Calculated properties

Calculations on In5AlAs4Sb2 (P3m1) with r²SCAN+SOC yield an energy of formation of -0.33 eV per atom.